Computed values

r²SCAN run on Co2Ni3Cu (P-3m1), (0001) surface, 18.2 Å film finished: surface energy σ = 1.9 J m⁻²
HSE06 run on intermetallic Sr2Au4AgSn3 (P-4m2), neutral Au-site vacancy (site 2 of 3), relative to the pure elements, supercell of 30 atoms (remark: doubtful: it includes the strain energy of another functional's geometry) finished: ΔE_f = 0.8 eV
HSE06 run on Nb4N5 (I4/m), (100) surface, 10.2 Å film (remark: doubtful: it includes the strain energy of another functional's geometry) finished: surface energy σ = 1.9 J m⁻²
HSE06 run on ordered CdS0.25Se0.75 (Amm2), neutral native Se interstitial, relative to the pure elements, supercell of 32 atoms (remark: doubtful: it includes the strain energy of another functional's geometry) finished: ΔE_f = 1.6 eV
HSE06 run on intermetallic TaRuPt2 (P4/mmm), substitutional Mo on the Ta site, 1 out of 8 finished: ΔE_sub = 2.4 eV
r²SCAN run on CoTeI, freestanding sheet finished: a-axis lattice constant = 3.778 Å, b-axis length = 5.060 Å, geometric thickness (center to center of the outermost atoms) = 5.882 Å
HSE06 run on ZnCu2SiSSe3 (Cm), (010)-oriented surface, 15.4 Å slab finished: computed energy band gap = 2.1 eV
PBEsol run on Ba2Se3 (barium selenide) (I41md), (110)-oriented surface, 10.7 Å slab finished: computed energy band gap = 1.0 eV
WC run on chalcopyrite CuBSe2, (110)-oriented surface, 7.4 Å slab finished: ionization potential = 5.2 eV
WC run on intermetallic Au3Sn2Bi (P21/m), (010)-oriented surface, 8.4 Å slab (remark: doubtful: it includes the strain energy of another functional's geometry) finished: surface energy σ = 0.8 J m⁻²
PBEsol run on BaGaAlTe4, (100) film, about 8 Å thick (on the ordered crystal's own axes), with S for the outermost Te finished: average nearest-neighbour interatomic distance = 2.572 Å, geometric thickness (center to center of the outermost atoms) = 6.341 Å, shortest interatomic distance between a substituted site and the remainder of the film = 2.298 Å
PBEsol run on ordered W0.5Mo0.5Se0.5Te1.5, neutral Mo-on-W antisite defect in a sheet, supercell size: 36 atoms (remark: doubtful) finished: ionization potential = 5.1 eV
r²SCAN run on Pt4Se3SO16 (Imm2) finished: computed energy band gap = 0.4 eV
PBEsol run on W4Mo3C7 (P-6m2), Hf substituting for W (site 2 of 2), 8.33% Hf finished: electronic DOS in a window of about ±0.4 eV centered on the Fermi energy = 0.247 states/eV per atom
PBEsol run on HgAsP, thin (11-20)-oriented layer, approximately 9 Å thick, indexed in the ordered unit cell, with Bi on the outermost P sites finished: average nearest-neighbour interatomic distance = 2.575 Å, geometric thickness (center to center of the outermost atoms) = 7.802 Å, shortest interatomic distance between a substituted site and the remainder of the film = 2.725 Å
PBEsol run on delafossite InAgO2, substitutional Rh on the Ag site, 1 out of 7 (remark: doubtful: differences from other cells or methods may come from unequal k-meshes, smearings or other settings) finished: highest spin magnetic moment among all atomic sites = 1.136 μB